Simulation summary

| Compound | Space group | Functional | Result |
|---|---|---|---|
| Mg<sub>2</sub>OsH<sub>6</sub> | Fm-3m | r2SCAN meta-GGA | computed bandgap energy 3.8 eV |
| TiCl<sub>2</sub> | P-3m1 | optB86b-vdW | net spin moment 0.0 Bohr magnetons per atom |
| CrWO<sub>4</sub> | Cmmm | r2SCAN+U | K<sub>0</sub> 245 GPa |
| NaTl<sub>2</sub>LaS<sub>3</sub> | P2<sub>1</sub>/m | r2SCAN+rVV10 | computed lowest direct bandgap 1.86 eV |